Calculated properties

According to r²SCAN+rVV10, Y2In2SeS3 (P3m1) has a Pugh's ratio B/G of 1.81, a longitudinal wave speed c_L of 4.12 km/s, a transverse elastic wave velocity v_t of 2.32 km/s, an average sound velocity of 2.59 km/s, a θ_Debye of 260 K and a κ_L,min of 0.56 W/m-K.
At the r²SCAN level, ScMnPd₂ (P4/mmm) shows an imaginary part of the interband dielectric function at 3 eV of 14 and an imaginary part of the interband dielectric function at 5 eV of 9.4.